When rhombohedral Ba6Ni3ScHfOsO18 [R3m] is calculated with r2SCAN, the heat of formation is -2.50 eV/atom.
We ran r2SCAN on triclinic GeNb2O5 [P-1] and found that its heat of formation is -2.45 eV/atom.
We ran r2SCAN+rVV10 on tetragonal Bi2SnO4 [P42/mbc] and found that its heat of formation is -1.20 eV/atom.
We ran r2SCAN on tetragonal Ca3CTe [P4/mbm] and found that its heat of formation is -0.70 eV/atom.
When BiCuTiO4 [Cc] is calculated with r2SCAN+rVV10, the heat of formation is -2.04 eV/atom.
We ran r2SCAN+rVV10 on triclinic TiSnWO7 [P-1] and found that its heat of formation is -2.52 eV/atom.
When Laves phase Ti2Ni3Si is calculated with r2SCAN, the heat of formation is -0.64 eV/atom.
We ran r2SCAN on tetragonal CoSnSi2 [P4/mbm] and found that its heat of formation is 0.24 eV/atom.